First-principles data

crystal; space group; system; theory; remark; result
bare NiO(100); -; "etch step *Ni + *OH + HCl(g) → *Ni-Cl + H2O(g) (HCl turning OH into H2O; once the site has reacted with 1 HCl), 1.38 nm² cell"; RPBE//r2SCAN+rVV10; "not checked against measurements; no Hubbard U"; "adsorption energy before reaction (negative if bound) -0.01 eV; reaction energy (from the separated reactants to the separated products) -0.23 eV; reaction energy (from the separated reactants to the adsorbed products, before desorption) 0.17 eV; desorption energy of the gaseous product -0.40 eV"
a-In-Ga-O (cation ratio In:Ga = 1:5); -; "O atom (bonded to 3 Ga; 3.43 Å from the defect) at an O vacancy (charge +2; the missing O was bonded to 3 Ga; nearest metals Ga at 2.1 Å, Ga at 2.6 Å, Ga at 2.7 Å, Ga at 3.1 Å and Ga at 3.4 Å)"; HSE06 on r2SCAN geometries; "such values missed their lab check; a learned potential made the glass; includes a lasting rearrangement of the glass; the sign means little, as η is near 1"; quadrupole coupling C_Q of ¹⁷O -3.90 MHz
chlorine substituting for oxygen in amorphous indium gallium zinc oxide (In:Ga:Zn = 5:1:3); -; O site with Zn–O = 1.99 Å and In–O = 2.05, 2.09 Å before defect formation, EF = E_CBM, chemical potentials from ½Cl2 and ½O2; r2SCAN; "a learned potential made the glass; not checked against measurements; one site in one model"; formation energy (charge +1) 0.70 eV
amorphous In-Ga-Zn-O (In:Ga:Zn = 1:1:4); -; "Zn atom (neighbours O at 1.94, 1.96 and 2.09 Å; H at 1.75 Å; nearest metal In at 3.02 Å; 1.75 Å from the defect) at an O vacancy holding one H (charge +1; as H on metal; the missing O was bonded to 1 In and 2 Zn; nearest metals Zn at 1.8 Å, In at 2.0 Å, Zn at 3.0 Å, Zn at 3.1 Å and Ga at 3.1 Å)"; r2SCAN; "such values missed their lab check; a learned potential made the glass"; "quadrupole coupling C_Q of ⁶⁷Zn -17.7 MHz; field-gradient asymmetry η 0.61"
α-quartz SiO2; P3221; Cd on Si's site, net spin 1 μB at charge +1 and 0 μB at charge 0; r2SCAN; "it has rearranged away from the named sites; the same atoms are lower as another defect; such values missed their lab check"; "effective phonon energy (charge +1, along the +1/0 configuration coordinate) 19 meV; relaxation energy (charge 0, from the geometry of charge +1) 0.99 eV; Huang Rhys factor (charge 0, from the geometry of charge +1) 32; effective phonon energy (charge 0, along the +1/0 configuration coordinate) 22 meV; emission width at 0 K (electron capture at charge +1) 0.57 eV"
bare W(110) surface; -; "tricarbonyl(trimethylenemethane)ruthenium adsorbed on a full inhibitor layer of butanal (bound by butanal → C4H7O* + ½ H2; 4.0 per nm²), less one molecule per cell,, at a gas pressure of 10 Pa, in a 1.48 nm² simulation cell"; transition-state theory on optB88-vdW//r2SCAN+rVV10; "not checked against measurements; it binds more strongly between the inhibitors; with estimated vibrations"; log10 of the equilibrium fractional coverage by the intact molecule, ignoring reactions (250 °C) -5.0
interstitial H in amorphous In2O3; -; mean over sites; DD-PBE0; "a learned potential made the glass; leaves out levels buried in the valence band, so may be too shallow"; filled Kohn-Sham level of H relative to the conduction band minimum (charge -1) -2.17 eV
CsCl-type RuAl(110)–rock-salt TiN(111)–CsCl-type RuAl(110) trilayer with 11 atomic planes of N-terminated TiN; -; films in order from the bottom, supercell of 6/10/6 surface cells, strained ≤ 1.6% to match, close-packed rows of each film at 19° then 19° to those of the film below; LAK + Landauer transport; "the same calculation in r2SCAN missed its lab check on sharp joins of pure metals; an idealized interface"; "specific resistance 2.64 fΩ m²; mean electron reflection probability 78.3 %; Landauer conductance per area 0.2962 ×10¹⁵ S/m²"
peroxide-type STH defect (q = +2) in a-InGaZnO4 (low density, 5.53 g cm⁻³); -; VBM-site average; r2SCAN; "a learned potential made the glass; not checked against measurements, and a related check on crystals missed"; "transition level below conduction band (+2/0) 1.58 eV; transition level above valence band (+2/0) -0.21 eV"
elementary step CH3C(CH2)NC(CH3)N* + * → CH3C(CH2)N* + CH3CN* on Cu(111); -; -; harmonic transition-state theory on r2SCAN+rVV10//rev-vdW-DF2; the same calculation in rev-vdW-DF2 missed its lab check on barriers; "log10 of the forward rate constant in s⁻¹ (200 °C) 3.0; log10 of the forward rate constant in s⁻¹ (300 °C) 4.9; log10 of the forward rate constant in s⁻¹ (400 °C) 6.2; log10 of the backward rate constant in s⁻¹ (300 °C, per site at unit coverages) 7.7"
molybdenum mononitride; Pnma, orthorhombic; Ni substitutional on Mo (Ni_Mo); RPBE on r2SCAN geometries; "not checked against measurements; the perfect host can distort, which makes this less sure"; solution energy (against bulk Ni and bulk Mo) 1.71 eV
gaseous methylhydrazine (MeNHNH2); -; C atom (bonded to 3 H and N), free molecule; PBEsol ΔSCF on r2SCAN+rVV10 geometries; -; "core-level C 1s binding energy (from the vacuum level, calibrated to one measured line) 291.59 eV; core-level C 1s binding-energy shift (relative to C bonded to 4 H in gaseous CH4) 0.75 eV"
the reaction cyclo[CH(O)CH2CH2CHCHCH2CH2CH]* → cod* + O* on Ir(211); -; cod: 1,5-cyclooctadiene; r2SCAN+rVV10//rev-vdW-DF2; not checked against measurements; reaction energy (each species adsorbed separately) -1.03 eV
the gas-phase dissociative ionization e⁻ + NiPr → (CH3)2CN + H⁺ + 2 e⁻; -; parent molecule: isopropylnitrene; CCSD(T)//ωB97X-D3(BJ); not checked against measurements; thermochemical threshold energy at 0 K 14.75 eV
H-covered Ge(111); -; "reaction Si2H6(g) + H* → Si2H5* + H2(g) (exchange with a surface group; the molecule's Si atom gives one of its own H atoms to the leaving group, and takes the surface's) at a surface Ge atom, 1.25 nm² cell"; ωB97M-V//r2SCAN+rVV10 with a CCSD(T) cluster correction; not checked against measurements; "adsorption energy before reaction (negative if bound) -0.27 eV; reaction energy (from the separated reactants to the separated products) -0.46 eV; reaction energy (from the separated reactants to the adsorbed products, before desorption) -0.51 eV; desorption energy of the gaseous product 0.05 eV"
W replacing Al at the (101)[010] STGB in θ-CuAl2; -; solute replacing Al at 3.5 Å from the GB plane, coverage of 1 atom per 0.92 nm²; r2SCAN; "not checked against measurements; a lower structure of the clean boundary exists"; segregation energy from a substitutional site in bulk CuAl2 (negative if bound) 0.11 eV
amorphous In-Ga-Zn oxide (In:Ga:Zn = 10:1:1); -; "In atom (bonded to 5 O; 3.63 Å from the defect) at an O vacancy (charge 0; the missing O was bonded to 3 In; nearest metals In at 1.8 Å, In at 2.3 Å, In at 2.3 Å, In at 3.1 Å and In at 3.6 Å)"; HSE06 on r2SCAN geometries; "such values missed their lab check, which had only other elements; a learned potential made the glass; it may ionize in a larger cell"; quadrupole coupling C_Q of ¹¹⁵In -132 MHz
free film of θ (C2/m) Al2O3; -; bare, from bulk and surface energies alone; PBEsol on r2SCAN+rVV10 geometries; the same calculation in r2SCAN+rVV10 missed its lab check; thickness below which it is more stable than the α (corundum, R-3c) phase (at that phase's density) 3.1 nm
bare (001) surface of C54-TiSi2; -; C atom (bonded to 3 H and Al) of intact adsorbed AlMe2Cl, θ = 0.64 nm⁻²; r2SCAN on r2SCAN+rVV10 geometries; "the thin slab distorts; the surface is metastable, as it has a lower form; at best metastable, as a reacted form is lower"; "Bader charge of C (ground state) -0.71 e; Bader charge of C (with the core hole, counting its charge) -1.36 e; adsorbate's gain of Bader electrons with the core hole (which overstates the charge transfer) 0.37"
hafnium(IV) silicate; I4_1/amd, tetragonal; H interstitial (H_i), charge -1, atom: Hf with 8 O at 2.11 to 2.28 Å, 4.1 Å from the defect; HSE06 ΔSCF on r2SCAN geometries; "such values missed their lab check, which had only other elements; the frozen core may make Hf's shifts 10 to 20% too large"; core-level Hf 4f binding-energy shift (relative to the perfect crystal) -0.56 eV
amorphous In-Ga-Zn-O (In:Ga:Zn = 3:1:1); -; "O atom (bonded to 2 In and 1 Ga; 2.69 Å from the defect) at interstitial H (charge +1; as a hydroxyl; nearest metals Zn at 2.4 Å, In at 2.6 Å, Ga at 2.7 Å, In at 3.1 Å and In at 3.1 Å)"; HSE06 on r2SCAN geometries; "such values missed their lab check; a learned potential made the glass; the sign means little, as η is near 1"; quadrupole coupling C_Q of ¹⁷O 4.80 MHz
gas-phase dissociation TaCpCl4 → TaCl4 + Cp; -; -; ωB97M-V//ωB97X-D3(BJ); not checked against measurements; bond dissociation energy at 0 K 2.87 eV
amorphous In-Ga-Zn-O (In:Ga:Zn = 1:1:2); -; Ga atom (bonded to 4 O at 1.83 to 1.86 Å), no defects, quench #6; r2SCAN with semicore states; "such values missed their lab check; a learned potential made the glass"; quadrupole coupling C_Q of ⁷¹Ga -15.9 MHz
O_N substitution in the TiN(001)/amorphous SiO2/TiN(001) sandwich containing 1.7 extra O per nm²; -; topmost electrode plane facing the oxide at interface 1, 5 Ti ligands, Ns = 8.6×10¹³ cm⁻²; r2SCAN; "one site in one model; not checked against measurements"; formation energy at the electrode's Fermi level (against O2 molecules and N2 molecules) -2.25 eV